Computed values

Within r2SCAN, W substituting for Al at the coincidence interface of Al3Sc(111) with N-terminated wurtzite AlN(000-1) (one solute atom per 1.16 nm², with AlN strained 3.2% and 3.2% to fit a 4:13 surface-cell match at 13.9° rotation) (remark: not checked against measurements; an idealized interface, with no sites tried inside the AlN; the conductor would break within itself first; the fracture surfaces are metastable) is found to have a free-surface segregation energy from a substitutional site in bulk Al3Sc (negative if bound) (solute on the Al3Sc fracture surface) of -0.32 eV.

The reaction SiH2(g) + NH2* → NH(SiH3)* (insertion in a surface bond) at a surface In atom on InN(0001) surface with spectator H adatoms away from the reaction site (three-quarters of the surface atoms H-terminated, an adjacent In among them, A = 1.30 nm² per cell) was studied in transition-state theory on HSE06-D3(BJ)//r2SCAN+rVV10 (remark: not checked against measurements; a higher saddle may lie on the way; the surface rearranged as it relaxed), where its log10 of the rate constant of crossing the barrier in s⁻¹ (from the adsorbed state, 400 °C) equals -10.9, its log10 of the rate constant of crossing the barrier in s⁻¹ (from the adsorbed state, 550 °C) equals -6.4 and its log10 of the rate constant of crossing the barrier in s⁻¹ (from the adsorbed state, 700 °C) equals -3.2.

The etch step (*O)3Si(OH) + HF(g) → (*O)2SiF(OH) + *OH (HF breaking the Si-O back bond, with a neighbouring group of the surface as the proton's relay) on α-quartz SiO2(10-10) with 7.6 × 10¹⁴ vicinal silanols cm⁻² (supercell cross-section 1.31 nm²) was studied in transition-state theory on HSE06-D3(BJ)//r2SCAN+rVV10 (remark: r2SCAN+rVV10 missed its lab check on barriers), where its log10 of the rate of crossing the barrier in s⁻¹ (from the gas at 1 Torr, per free site, 250 °C) equals -13.8, its log10 of the rate of crossing the barrier in s⁻¹ (from the gas at 1 Torr, per free site, 600 °C) equals -7.5, its log10 of the rate constant of crossing the barrier in s⁻¹ (from the adsorbed state, 25 °C) equals -25.6, its log10 of the rate constant of crossing the barrier in s⁻¹ (from the adsorbed state, 250 °C) equals -9.5 and its log10 of the rate constant of crossing the barrier in s⁻¹ (from the adsorbed state, 600 °C) equals -0.9.

the gas-phase oxidative addition Ru(C2H5)Cp(CO) + HBr → RuH(C2H5)CpBr(CO) was studied in PBE0-D3(BJ)//ωB97X-D3(BJ) (remark: the same calculation in ωB97M-V missed its lab check on transition metals' reaction enthalpies; a species has a lower, rearranged form), where its reaction enthalpy at 298 K equals -64.5 kJ/mol.

[Cr(C6H5O7)(OH)(H2O)2]⁻(aq) (octahedral, quartet, ligand bound by 1 alcohol O and 2 carboxyl O, protonated at carboxyl O; ligand, in any protonation state: citrate) was studied in ωB97M-V/SMD//B3LYP-D4 with no outer waters, where its intrinsic atomic orbital charge on Cr equals 1.48 e, its intrinsic atomic orbital charge on the citrate ligand equals -2.15 e, its intrinsic atomic orbital charge on the hydroxide ligand equals -0.63 e, its mean intrinsic atomic orbital charge per water ligand equals 0.15 e, its intrinsic atomic orbital charge on the most positive H equals 0.438 e and its spin population on Cr equals 2.90.

hydrolytic Si–N scission by the acid H3O⁺(aq) in a SiF3-NHSi(NH2)3 cluster representing silicon nitride (3 additional explicit water molecules, 1 M etchant, associative mechanism) was studied in ωB97M-V/SMD//B3LYP-D4 (remark: this method missed its lab check), where its Gibbs energy of the fourth transition state relative to the separated reactants (Si-N breaks, 25 °C) equals -24.2 kJ/mol and its Gibbs energy of the product complex relative to the separated reactants (25 °C) equals -64.4 kJ/mol.

Ti on Mo's site in free-standing monolayer MoS2 (2H) under 2% biaxial compression was studied in r2SCAN+rVV10 (remark: such values missed their lab check), where its transition level above valence band (-1/-2) equals 1.66 eV, its transition level below conduction band (-1/-2) equals 0.37 eV and its transition level relative to the vacuum level (-1/-2) equals -4.45 eV.

Within r2SCAN, a free-standing 2.94 nm thick (110) film of MoSi2 (I4/mmm) (13 atomic layers, with 5.6 O atoms/nm² adsorbed in an ordered layer on the top face) (remark: not checked against measurements) is found to have an adsorption energy per O atom (against ½ O2, negative if bound, without zero-point energy) of -3.21 eV.

The band of the symmetric N-C stretch of CH3 bonded to N (one mode per cell) at the reacting site before the step NMe2* + H* → HNMe2 (earlier: HNMe2 dissociates at a bond to H) on pristine Mo(110) (supercell cross-section 1.1 nm²) was studied in r2SCAN+rVV10 (remark: not checked against measurements), where its infrared intensity (per cell, field normal to the surface) equals 8.9 km/mol.

SiH2I2 adsorbed on Ru/Si-terminated CsCl-type RuSi(110) precovered with 16.5 Ru per nm² (0.97 nm² cell) was studied in r2SCAN+rVV10//rev-vdW-DF2 (remark: the same calculation in rev-vdW-DF2 missed its lab check on clean surfaces; may include the slab's own magnetism; the program warned about an electronic state; an adsorbed state may be short-lived; it may split as it lands), where its adsorption energy (negative if bound) equals -1.96 eV.

Zn replacing La (ZnLa) in A-type lanthanum(III) oxide (charge -2, spin 1/2, about Cs symmetry, nucleus: La with 7 O at 2.39 to 2.73 Å, 5.54 Å from the atom with the most spin) was studied in PBEsol on HSE06 geometries (remark: this charge is never the stable one; the isotropic part lacks core polarization), where its isotropic ¹³⁹La hyperfine coupling a equals 34.5 MHz and its axial ¹³⁹La hyperfine coupling b (A∥ = a + 2b) equals 1.00 MHz.

zinc blende AlN co-doped with 8.33% In and 8.33% Y on the cation sites (fully relaxed, single Al40In4Y4N48 SQS) was studied in HSE06 on r2SCAN+rVV10 geometries (remark: this method missed its lab check), where its calculated band gap (counting any defect levels) equals 4.2 eV.